Computed values

With revPBE+D3(BJ), we obtain for a two-dimensional structure of Ga2TeSe (remark: doubtful) an EA of 3.44 eV. With PBE, we obtain for a (100)-oriented alpha-ThSi2-type LaSi2 surface (t_film = 10.7 Å) a WF of 3.49 eV. Calculations on the (111) surface of Rh in Fm-3m (10.9 Å film) with PW91 yield a specific surface energy of 1.98 J/m^2. Calculations on the (10-10) surface of AuCuSn2 in P-3m1 (3.7 Å film) with PBE yield a ⟨dNN⟩ of 2.662 Å, a separation of the film's two opposite outermost atomic planes of 1.913 Å and a shortest interatomic distance d_min of 2.661 Å. Calculations on a (11-20)-oriented In2NSb surface in R3m (t_film = 7.8 Å) with PBEsol yield a WF of 4.21 eV. Calculations on a sheet of MoSeTe in Pmn21 (4 layers) with rVV10 (remark: doubtful) yield a WF of 4.99 eV. With PBEsol, we obtain for AgRh in P4/mmm a net spin moment of 0.31 μ_B/atom. Calculations on SiGe2N4 in P21/m with HSE03 yield a calculated largest gap near EF of 3.960 eV and a calculated E_gap (HOMO-LUMO) of 3.960 eV. With PBE, we obtain for In4SbAs3 in P-43m (remark: doubtful: the k-mesh, or the interpolation on it, may be too coarse) a Hill-averaged shear modulus GH of 17.63 GPa, a VRH-averaged elastic modulus E of 46.76 GPa, a Poisson's ratio νH in the Hill approximation of 0.326, an empirical Vickers hardness estimate of 2.662 GPa, an aggregate compressional wave velocity VP of 3.596 km/s and a polycrystalline shear wave velocity of 1.826 km/s. With PBE, we obtain for the (110) surface of CdPdO2 in Pmna (3.5 Å film) a specific surface energy of 0.79 J/m^2. With HSE06@PBE, we obtain for a (110)-oriented zinc-blende SnC surface (3.6 Å film with H-terminated surfaces) a VBM depth below vacuum of 5.52 eV. With PBEsol, we obtain for a Ca_Sr center in Sr2HfZrO6 in I4/m (1-in-6 replacement) a substitution energy E_sub of 0.30 eV. Calculations on a sheet of PtS2 in P-3m1 (2 layers) with r2SCAN yield an EA of 4.83 eV. Calculations on a neutral Mo-on-Se antisite in WMoS2Se2 in P-6m2 (24-atom cell, from the pure elements) with PET-OMat-S (machine-learned potential) (remark: doubtful: it includes the strain energy of another functional's geometry) yield a defect formation energy of 4.61 eV. With PBE, we obtain for a (110)-oriented BC2N surface in P2221 (t_film = 7.7 Å) (remark: doubtful: it includes the strain energy of another functional's geometry) a specific surface energy of 2.87 J/m^2. With r²SCAN+D3(BJ)-ATM, we obtain for a Cd_Al center (next to 9 Al and 2 Ru) in RuCuAl12 in Amm2 (1-in-48 replacement) (remark: doubtful: it includes the strain energy of another functional's geometry) a substitution energy E_sub of 0.67 eV. With PBEsol, we obtain for a (110)-oriented B2 FeCo surface (t_film = 11.9 Å) a WF of 4.96 eV. Calculations on a neutral V_W center (site 2 of 3) in NbW3S8 in Pmm2 (24 atoms per supercell) with rev-vdW-DF2 yield a DOS within ~0.4 eV of EF of 0.553 states/eV per atom. Calculations on Sr2MnO4 in I4/mmm with PBE (remark: not the ground state) yield a largest local spin magnetic moment μ_spin of 2.636 μ_B. In the lab, it shows an ordered moment of 2.42 μB (K2NiF4 type, for Mn, along c, neutron diffraction). With HSEsol, we obtain for Hf3SnO8 in C2/m a calculated band gap of 4.14 eV. With PET-OMAD-S+D3(BJ) (machine-learned potential), we obtain for Al2AsP in P-4m2 an energy relative to the composition-weighted average of AlAs and AlP in their F-43m forms of 4.395 meV per atom. With r2SCAN, we obtain for the (11-20) surface of ScInN2 in R-3m (6.5 Å film) a VBM depth below vacuum of 4.36 eV. Calculations on a (11-20)-oriented ScAlO3 surface in R3c (t_film = 10.1 Å) with vdW-DF-C09 yield a VBM depth below vacuum of 6.72 eV. With HSE06, we obtain for a two-dimensional structure of MgTiO3 a calculated largest gap near EF of 5.037 eV and a calculated E_gap (HOMO-LUMO) of 5.037 eV. Calculations on the (110) surface of HfSnS4 in Imma (5.1 Å film) with PET-OMAD-S (machine-learned potential) yield a specific surface energy of 0.44 J/m^2. Calculations on a neutral V_Ru center (next to 8 Al, 3 Cu and 3 Ru) in RuCuAl2 in Amm2 (24-atom supercell, referenced to the pure elements) with PET-OMAD-S (machine-learned potential) yield a defect formation energy of 1.81 eV. With r2SCAN, we obtain for Lu4SO5 in C2 an average distance d_avg from S to the 4 nearest atoms of 2.616 Å and an average distance d_avg from O to the 4 nearest atoms of 2.290 Å. Calculations on a Ga_Al center in B20 PtAl in P213 (25% Ga-doped) with rev-vdW-DF2 (remark: doubtful) yield a DOS within ~0.4 eV of EF of 0.188 states/eV per atom. With HSE06@PBE, we obtain for a (11-20)-oriented AlB2P2Sb surface in P3m1 (t_film = 7.2 Å) a calculated band gap of 0.97 eV. Calculations on a (10-10)-oriented α-Ta2C surface in P-3m1 (t_film = 8.0 Å) with PBEsol yield a ⟨dNN⟩ of 2.137 Å, a separation of the film's two opposite outermost atomic planes of 6.701 Å and a shortest interatomic distance d_min of 2.091 Å. With PBEsol, we obtain for a Mg_Cu center in 2H-CuInO2 in P63/mmc (1-in-8 replacement) a cell length a of 3.318 Å, a unit cell dimension c of 11.65 Å, an avg. dopant–NN distance (2 neighbors) of 1.880 Å and a relative change in volume per atom of 1.466 %. With LDA, we obtain for Si substituting for As in CuAu-ordered GaAlAs2 in P-4m2 (1 in 16) a calculated largest gap near EF of 0.869 eV and a calculated E_gap (HOMO-LUMO) of 0.000 eV.